Computed values

* wolframite-type MgMoO₄, n-type conduction: HSE06+SOC Seebeck coefficient α for a doping density of 1e+18/cm³ at 600 K -688 μV K⁻¹, Seebeck coefficient α for a doping density of 1e+19/cm³ at 600 K -490 μV K⁻¹, Seebeck coefficient α for a doping density of 1e+20/cm³ at 600 K -296 μV K⁻¹, Seebeck coefficient α for a doping density of 1e+21/cm³ at 600 K -133 μV K⁻¹